According to PET-OMAD-S (machine-learned potential), orthorhombic In3LaY2Ga3 in No. 38 has a formation energy of -0.6 eV per atom. At the GGA-PBEsol level, monoclinic Sr2IrCdIn in No. 8 shows a formation energy of -0.3 eV per atom. According to TM, In3Au2P5 in C2/m (remark: doubtful: it includes the strain energy of another functional's geometry) has a formation energy of 0.1 eV per atom. At the HSE06 hybrid DFT level, hexagonal LiAuC2 in No. 187 (remark: doubtful: two programs disagree under PBEsol) shows a formation energy of 0.2 eV per atom. At the r2SCAN meta-GGA level, Ta2O3 in R-3 shows a formation energy of -2.6 eV per atom. At the SevenNet-0 (machine-learned potential) level, Mg4Cu5Zn in P4/mmm shows a formation energy of -0.1 eV per atom. At the WC level, monoclinic Pb2SnTeSe2 in No. 8 (remark: doubtful: it includes the strain energy of another functional's geometry) shows a formation energy of -0.5 eV per atom. At the r2SCAN meta-GGA level, orthorhombic Ba3Ga2Ge2 in No. 71 shows a formation energy of -0.7 eV per atom.